With DFT (PBEsol), we obtain for ordered Ta0.5Nb0.5P [Pc, no. 7] (+1.5% biaxial strain in the (001) plane) a volume of 15.8 Å³/atom.

With DFT (PBEsol), we obtain for filled skutterudite LaOs4P12 a volume of 15.5 Å³/atom.

With SevenNet-l3i5 (machine-learned potential), we obtain for ordered Ge0.25Si0.75O2 [P2/m, no. 10] (+2% biaxial strain in the (001) plane) a volume of 8.6 Å³/atom.

With DFT (PBEsol), we obtain for Ba3SnNb2O9 [P-3m1, no. 164] a volume of 15.3 Å³/atom.

With DFT (r2SCAN), we obtain for ZrTiSiGe [Pmm2, no. 25] a volume of 17.2 Å³/atom.

Calculations on TiNbO4 [I-4m2, no. 119] (+1.2% biaxial strain in the (001) plane) with DFT (PBE) yield a volume of 12.6 Å³/atom.

With DFT (PBE), we obtain for FeNiSi2 [P21, no. 4] (+3% uniaxial strain along [100]) a volume of 11.3 Å³/atom.

With TPSS, we obtain for HgSnSeTe [Ima2] (at 1.5 GPa) a volume of 26.5 Å³/atom.